Simulation summary

Compound  Space group  Case  Theory  Result
MgTiPd  P4/nmm  Nb substituting for Ti, 1 in 8  PBEsol  density of states within about 0.4 eV of the Fermi level 0.565 states/eV per atom
Sr3GeO(001) surface  Pnma  7.1 Å slab  HSE06  electron affinity 1.66 eV
Ir2B3  P63/mmc  -  HSE06  theoretical band gap 0.00 eV
Sr3OsO6  P-1  neutral vacancy on the O sublattice (V_O) (site 2 of 3), supercell size: 30 atoms, reference: pure elements  PBEsol  formation energy 3.22 eV